Calculated properties

Task: estimate the result of a mean-field microkinetic model on optB88-vdW//rev-vdW-DF2 (worse than guessing on published processes) for thermal ALD of W on W(110) from WH2Cp2, then chd (doses: 10 Pa for 2 s then 100 Pa for 10 s, with 5 s purges, chd: 1,3-cyclohexadiene) (remark: this model missed its lab check; the precursor already loosens a ligand as it lands; the model has no sink for the precursor's carbon, so any that stays limits growth; no growth of W, with solid C favoured; that may be false, as this functional puts deposition too far uphill).
Answer: net W deposition per ALD cycle at 200 °C 0.00 atoms/nm², net W deposition per ALD cycle at 300 °C 0.00 atoms/nm² and net W deposition per ALD cycle at 400 °C 0.00 atoms/nm²